Compound  Symmetry  System  Method  Remark  Result
TaTi3Si3Ge  Pmm2, No. 25  -1.2% equibiaxial strain in (001)  MACE-MPA-0 (machine-learned potential)  -  volume 15.1 Å³/atom
tantalum nitride (TaN)  P63mc, No. 186  -  DFT (r2SCAN)  -  elastic constant C13 215.1 GPa; elastic constant C33 549.1 GPa; elastic constant C44 57.33 GPa; Poisson's ratio (Hill average) 0.364; longitudinal speed of sound in a polycrystal 5.427 km/s; transverse speed of sound in a polycrystal 2.512 km/s
Ga3Al3AsP5  P1  -  DFT (PBE)  -  volume 21.3 Å³/atom
SnSi5C6  P3m1, No. 156  pressure: 6 GPa  HSE06@PBE  -  calculated band gap 1.49 eV
Li8HfO6  R-3  +1% biaxial strain in the (0001) plane  HSE06@PBE  -  calculated smallest direct gap 7.050 eV
InB3N2As2  R3m, No. 160  -  DFT (PBEsol)  -  density of states within about 0.2 eV of the Fermi level 0.093 states/eV per atom
zirconium silicon selenide (ZrSiSe)  P4/nmm, No. 129  -  DFT (PBEsol)  -  shear modulus (Hill average) 82.03 GPa; Young's modulus (Hill average) 200.1 GPa; elastic constant C11 237.3 GPa; elastic constant C12 72.37 GPa; elastic constant C13 80.98 GPa; elastic constant C33 149.0 GPa
LiAsSe2  P4/mmm, No. 123  -  DFT (PBE)  doubtful: it includes the strain energy of another functional's geometry  energy relative to the Cc structure 102.5 meV/atom